compound, symmetry, case, theory, remark, highest zone-center phonon frequency [cm-1]
monoclinic GaBAsSb, Cc, -, PBEsol, without LO-TO splitting, 587
orthorhombic Pb₂SeTe, Pmm2, +0.8% uniaxial strain along [010], PET-MAD-S 1.6 (machine-learned potential), without LO-TO splitting, 87
trigonal W₂Mo₂S₇Se, P3m1, +0.75% biaxial strain in the (0001) plane, rVV10, without LO-TO splitting, 438
C15 HfV2, Fd-3m, -, HSE06, without LO-TO splitting, 146